Simulation summary

NaLiNi2O4 in P-1 by LDA+U+SOC (remark: doubtful: it includes the strain energy of another functional's geometry) -> ΔH_mix relative to NaNiO₂ (P21/c) and LiNiO₂ (P21/c) 21.34 meV per atom